| Formula | Symmetry | Functional | Remark | Mixing enthalpy with respect to R-3 CdNSe3 and R-3 CdNS3 [meV per atom] |
|---|---|---|---|---|
| Cd2N2SeS5 | P1 | vdW-DF-cx | doubtful: it includes the strain energy of another functional's geometry | -1.197 |